Simulation summary

At the r²SCAN+SOC level, Cd substituting for Pt in L11 PtCu (R-3m) (25% Cd) shows an electronic DOS in a window of about ±0.4 eV centered on the Fermi energy of 0.460 states/eV per atom.
According to DFT-PBEsol, a (100) slab of Pt5Ag6 (about 9 Å thick ({211} on the underlying cubic axes), with Ni for the outermost Pt) has a theoretical electronic band gap of 0.00 eV.
At the PET-OMat-S (machine-learned potential) level, Fe5Sn (P-3m1) shows a bulk modulus B0 of 122 GPa.
According to DFT-r2SCAN, a W_Ti center in TiNbSi (P31m) (1 in 9) has a lattice constant a of 6.812 Å, a lattice constant c of 3.537 Å, an average bond length at the dopant site (12 nearest neighbors) of 2.827 Å and a relative variation of the volume per atom of -0.290 %.
According to WC, the (100) InGa2P3 surface (C2) (17.7 Å film) has an ionization potential (IP) of 5.16 eV.
At the MS-B86bl level, a V_Rb (q = 0) center in RbAlS2 (C2) (32-atom cell) shows a largest local spin magnetic moment μ_spin of 0.075 μB.
At the DFT-PBEsol level, a Ga_P (q = 0) center (site 3 of 6) in In2Ga2P3As (Pm) (32-atom cell, from the pure elements) (remark: doubtful) shows an E_form of 1.94 eV.
According to rVV10, Hf2PtS4Se2 (P3m1) has a theoretical maximum gap around the Fermi energy of 0.385 eV and a theoretical E_LUMO − E_HOMO of 0.385 eV.